Mn₂Fe₄AlSn₅ (Immm) / PBEsol / bulk modulus 128 GPa
HfVSe₂Te₂ (P-3m1) / LDA / formation energy -0.67 eV/atom
CGe₃Si₆ (Imm2) / r²SCAN / volume 18.9 Å³/atom
SrYGa2 (Amm2), on the lattice of SrCaGa2 / HSE06 / calculated band gap 0.00 eV
ZrTiZn (P4/mmm) / HSE06 / bulk modulus 111 GPa
ordered Ba₀.₂₅Sr₀.₅Ca₀.₂₅Se (Cmmm), +0.75% biaxial strain parallel to (010) / r²SCAN / longest distance from Sr to its first shell of neighbours 3.168 Å / strain normal to the (010) plane -0.246 %
Cd₃S₂Te (P6₃mc) / r²SCAN / lowest optical phonon at the zone centre (negative if imaginary) 18.89 cm⁻¹ / mean lattice thermal conductivity at 300 K 3.753 W/(m K) / lattice thermal conductivity across the c axis at 300 K 4.190 W/(m K) / lattice thermal conductivity along the c axis at 300 K 2.880 W/(m K) / mean lattice thermal conductivity at 300 K with a single isotope of each element 3.830 W/(m K)
ordered CaSi₁.₅Ge₀.₅O₅ (P-1) / MACE-MPA-0+D3(BJ) (machine-learned potential) / bulk modulus 159 GPa
ordered CdS₀.₂₅Se₀.₇₅ (Pm), -1.6% biaxial strain parallel to (001) / Stillinger-Weber (force field) / energy relative to the unstrained cell 4.926 meV/atom / mean in-plane stress, positive in tension -1.876 GPa
ordered In₀.₅Ga₀.₅I₃ (C2), lattice fixed to that of InGaAt₆ / mTASK / calculated smallest direct gap 2.484 eV
Si₄C₃Ge (I-42m), +1% uniaxial deformation along [110], cell otherwise fixed / HSE06 / mean distance to the nearest neighbour 1.967 Å / shortest distance from Si to its first shell of neighbours 1.912 Å / longest distance from Si to its first shell of neighbours 1.974 Å
InGa2AlN2As2 (Pm) / PBEsol / density of states within about 0.2 eV of the Fermi level 0.180 states/eV per atom